Calculated properties

crystal & symmetry & case & theory & remark & result \\
\hline
diamond cubic Si & Fd-3m & interstitial Ti, net spin 3 μB at charge +1 and 2 μB at charge 0 & DD-r2SCAN & this level is far from its measurements & mass-weighted atomic displacement between the relaxed +1 and 0 charge states 0.66 amu^½ Å; largest atomic displacement between the +1 and 0 charge states 0.03 Å \\
monoclinic hafnium dioxide & No. 14 & Cd-for-Hf substitution (CdHf), total spin moment of 0 μB in the 0 charge state and 1 μB in the -1 charge state & HISS & one charge is never the lowest (negative U) & mass-weighted atomic displacement between the relaxed 0 and -1 charge states 4.63 amu^½ Å; largest atomic displacement between the 0 and -1 charge states 0.68 Å \\
beta-silicon nitride & No. 176 & Cr-for-Si substitution (CrSi), total spin moment of 2 μB in the 0 charge state and 3 μB in the -1 charge state & r2SCAN & - & mass-weighted atomic displacement between the relaxed 0 and -1 charge states 1.21 amu^½ Å; largest atomic displacement between the 0 and -1 charge states 0.12 Å \\
zincblende Si0.5Ge0.5 & - & Mn-for-Si substitution (MnSi), atomically ordered alloy, net magnetization 4 μB/cell (q = -1), 5 μB/cell (q = -2) & r2SCAN & - & mass-weighted atomic displacement between the relaxed -1 and -2 charge states 1.76 amu^½ Å; largest atomic displacement between the -1 and -2 charge states 0.07 Å \\
alpha-quartz silicon dioxide & - & Pd-for-Si substitution (PdSi), spin magnetic moments of 2 and 1 μB in charge states 0 and -1, respectively, metastable in charge state 0 & HISS & a lower state was found & mass-weighted atomic displacement between the relaxed 0 and -1 charge states 3.76 amu^½ Å; largest atomic displacement between the 0 and -1 charge states 0.30 Å \\
α-aluminium oxide & - & Ir interstitial (Ir(i)), spin magnetic moments of 1 and 0 μB in charge states 0 and -1, respectively, metastable in charge state 0 & DD-r2SCAN & one charge is never the lowest (negative U) & mass-weighted atomic displacement between the relaxed 0 and -1 charge states 6.49 amu^½ Å; largest atomic displacement between the 0 and -1 charge states 0.42 Å \\
wurtzite gallium(III) nitride & No. 186 & Ag-for-Ga substitution (AgGa), total spin moment of 3 μB in the +1 charge state and 2 μB in the 0 charge state & r2SCAN & - & mass-weighted atomic displacement between the relaxed +1 and 0 charge states 1.40 amu^½ Å; largest atomic displacement between the +1 and 0 charge states 0.08 Å \\
4H-SiC & P63mc & Pd on Si's site, on the hexagonal site of Si, net spin 1 μB at charge +1 and 2 μB at charge 0 & HISS & - & mass-weighted atomic displacement between the relaxed +1 and 0 charge states 0.81 amu^½ Å; largest atomic displacement between the +1 and 0 charge states 0.08 Å \\
IGZO (InGaZnO4) & No. 10 & Li-H pair (Li(Zn)–H(i)), ordered-cation model, N↑ − N↓ equivalent to 1 μB at q = +1 and 0 μB at q = 0 & HSE06 & - & mass-weighted atomic displacement between the relaxed +1 and 0 charge states 2.62 amu^½ Å; largest atomic displacement between the +1 and 0 charge states 0.14 Å \\
germanium-I & - & substitutional Mn atom (MnGe), total spin moment of 3 μB in the 0 charge state and 4 μB in the -1 charge state & HSE06 & may be a broken-symmetry spin state & mass-weighted atomic displacement between the relaxed 0 and -1 charge states 2.07 amu^½ Å; largest atomic displacement between the 0 and -1 charge states 0.07 Å \\